O adatom overlayer on Si-terminated TiSi₂(111) (C54 phase), 1.36 nm² cell by r2SCAN+rVV10//rev-vdW-DF2 (remark: not checked against measurements) => mean energy of formation per adsorbate from O₂(g) at 0.7 per nm² -3.60 eV
an adlayer of atomic Al on Al/Ni-terminated NiAl(110), 0.94 nm² cell by rev-vdW-DF2 (remark: not checked against measurements; at best metastable in rev-vdW-DF2) => E_form per adsorbate (mean, 14.9 nm⁻², μ_Al = bulk Al) -0.21 eV
Si-terminated HfSi(210) (unit cell with b < c < a) with an adsorbed layer of NH₂, 1.07 nm² cell by rev-vdW-DF2 (remark: not checked against measurements) => mean formation energy per adsorbate at 0.9 per nm², against NH₃(g) and H₂(g) -0.85 eV, mean formation energy per adsorbate at 3.7 per nm², against NH₃(g) and H₂(g) -0.83 eV, mean formation energy per adsorbate at 5.6 per nm², against NH₃(g) and H₂(g) -0.78 eV, mean formation energy per adsorbate at 7.5 per nm², against NH₃(g) and H₂(g) -0.71 eV, mean formation energy per adsorbate at 11.2 per nm², against NH₃(g) and H₂(g) -0.45 eV, mean formation energy per adsorbate at 15.0 per nm², against NH₃(g) and H₂(g) -0.11 eV
adlayer of acac on Si-terminated PtSi(011) (axes b < a < c), 1.58 nm² cell, acac: acetylacetonate by r2SCAN+rVV10//rev-vdW-DF2 (remark: not checked against measurements; may be too high, as it was run without spin) => coverage-dependent average formation energy per adsorbate, θ = 0.6 nm⁻², relative to CH₄, H₂O and H₂ in the gas phase 3.68 eV, coverage-dependent average formation energy per adsorbate, θ = 3.8 nm⁻², relative to CH₄, H₂O and H₂ in the gas phase 4.31 eV, coverage-dependent average formation energy per adsorbate, θ = 4.4 nm⁻², relative to CH₄, H₂O and H₂ in the gas phase 4.56 eV